Computed values

r2SCAN predicts that Rb2Bi2(SeO3)3F2 (Cm) has an average phonon frequency of the Rb atoms of 89 1/cm, an average phonon frequency of the Bi atoms of 97 1/cm, an average phonon frequency of the Se atoms of 249 1/cm, an average phonon frequency of the O atoms of 390 1/cm and an average phonon frequency of the F atoms of 240 1/cm. r2SCAN gives CsCl-type HgPr an average phonon frequency of the Pr atoms of 83 1/cm and an average phonon frequency of the Hg atoms of 52 1/cm. r2SCAN gives NaSi (C2/c) an average phonon frequency of the Na atoms of 135 1/cm and an average phonon frequency of the Si atoms of 242 1/cm. r2SCAN gives bismuth indium oxide (BiInO4) (#13) an average phonon frequency of the Bi atoms of 152 1/cm, an average phonon frequency of the In atoms of 167 1/cm and an average phonon frequency of the O atoms of 415 1/cm. r2SCAN predicts that copper chromium hafnium selenide (Cu2Cr3HfSe8) (#166) has an average phonon frequency of the Cu atoms of 138 1/cm, an average phonon frequency of the Cr atoms of 208 1/cm, an average phonon frequency of the Hf atoms of 98 1/cm and an average phonon frequency of the Se atoms of 159 1/cm. r2SCAN predicts that Zr2TlC (P63/mmc) has an average phonon frequency of the Zr atoms of 193 1/cm, an average phonon frequency of the Tl atoms of 77 1/cm and an average phonon frequency of the C atoms of 530 1/cm. r2SCAN predicts that Mg4B6O12S (#217) has an average phonon frequency of the Mg atoms of 331 1/cm, an average phonon frequency of the B atoms of 839 1/cm, an average phonon frequency of the O atoms of 587 1/cm and an average phonon frequency of the S atoms of 262 1/cm. r2SCAN predicts that Cu3PSe2S2 (#31) has an average phonon frequency of the Cu atoms of 121 1/cm, an average phonon frequency of the P atoms of 337 1/cm, an average phonon frequency of the Se atoms of 159 1/cm and an average phonon frequency of the S atoms of 268 1/cm. r2SCAN+rVV10 predicts that Gd2NBr3 (#2) has an average phonon frequency of the Gd atoms of 122 1/cm, an average phonon frequency of the N atoms of 486 1/cm and an average phonon frequency of the Br atoms of 106 1/cm. r2SCAN+rVV10 predicts that yttrium bismuth selenide (YBiSe3) (#11) has an average phonon frequency of the Y atoms of 140 1/cm, an average phonon frequency of the Bi atoms of 75 1/cm and an average phonon frequency of the Se atoms of 128 1/cm. r2SCAN+U gives gallium vanadium oxide (Ga2VO4) (#74) a phonon band centre of 377 1/cm, a Debye temperature θD from the average phonon frequency of 723 K, a width of the largest phonon bandgap of 0 1/cm, an E_ZPE of 70.1 meV per atom and a specific heat at constant volume at 298 K of 0.514 J/g·K. r2SCAN predicts that CuB4O7 (Cmcm) has an average phonon frequency of the Cu atoms of 217 1/cm, an average phonon frequency of the B atoms of 840 1/cm and an average phonon frequency of the O atoms of 621 1/cm.